Calculated properties

reaction 6 Al(N(CH3)2)3(g) + 1/2 [ScBr3]2(g) → Al3Sc(s) + 3 AlBr(g) + 18 CH3NCH2(g) + 9 H2(g) by ωB97M(2) with measured sublimation enthalpies and rev-vdW-DF2's formation energy of the solid (remark: the same calculation in ωB97M-V missed its lab check) => reaction enthalpy at 298 K 29.70 eV
Rh (rhodium metal) (Fm-3m, cubic), randomly located hydrogen interstitial defects (H_i), N_defects/N_sites = 2.9/100, static ions, directional average by LDA + Kubo-Greenwood on PBEsol geometries (remark: not checked against measurements; the extrapolation to zero broadening is over 20% unsure; unreliable and perhaps mostly an artifact, as the method gives even the perfect crystal a sizable resistivity) => residual resistivity ρ_0 0.85 μΩ·cm, specific residual resistivity of the defects ρ_0/c 0.29 μΩ cm per % of sites
amorphous InGaZnO4 of low density (4.75 g/cm³), O atom (bonded to 3 In and 1 Ga at 1.87 to 2.38 Å), defect-free, quenched sample 4 by HSE06 on r2SCAN geometries (remark: such values missed their lab check; a learned potential made the glass) => electric quadrupole coupling constant C_Q of the O-17 nucleus -2.81 MHz
bare β-Si3N4 (0001) surface, C atom (in CH3O; bonded to 3 H and O) of reacted MeOH (split into CH3O (on Si) and H (on N)), surface concentration Γ = 0.67 nm⁻² by PBEsol ΔSCF on r2SCAN+rVV10 geometries (remark: not checked against measurements; the surface is metastable, as it has a lower form; other products may be lower) => C 1s XPS chemical shift from C bound to 3 H and one O in gaseous methanol -1.14 eV
Ti/Mo interface with (0001)_hcp ∥ (110)_bcc, the lowest in energy of 3 small samples, listed from the bottom up, matched at 14:15 surface cells, strained by up to 0.7%, close-packed rows parallel, with about 25% of the atoms exchanged at random between the two interfacial planes by PBEsol + Landauer transport (remark: the same calculation in r2SCAN missed its lab check on sharp joins of pure metals; the mixing is imposed, and needn't be stable; may not be converged; its magnetic state is unsure) => spin-up channel area-specific resistance 4.19 fΩ m², specific resistance for spin-down electrons 4.19 fΩ m²
CH2CH* dissociation into CH2* and CH* on Ru(10-11) by harmonic transition-state theory on optB88-vdW//rev-vdW-DF2 (remark: the same calculation in rev-vdW-DF2 missed its lab check on barriers) => 200 °C forward rate constant, log10(k/s⁻¹) 5.3, 300 °C forward rate constant, log10(k/s⁻¹) 6.6, 400 °C forward rate constant, log10(k/s⁻¹) 7.6, log10 of the reverse reaction rate per site in s⁻¹ at unit coverages and 300 °C -1.6
In in place of one Cu atom 3.6 Å below the Cu(100) surface by rev-vdW-DF2 (remark: this method missed its lab check on pure metals) => substitution energy of In for Cu (In referenced to gas-phase InH3 minus 3/2 H2, Cu to solid Cu) -1.75 eV, E_segr from a like site at 5.4 Å depth to this site (negative if exothermic) 0.00 eV
otherwise H-passivated 4H-SiC(000-1), reaction C2H2(g) → C2H2* (addition to dangling bonds; one C atom bonds to each site) at two neighbouring top atoms (bare C and bare C), lateral cell area of 0.98 nm² by HSE06-D3(BJ)//r2SCAN+rVV10 (remark: not checked against measurements) => adsorption energy before reaction (negative if bound) -0.28 eV, reaction energy relative to the separated reactants -4.75 eV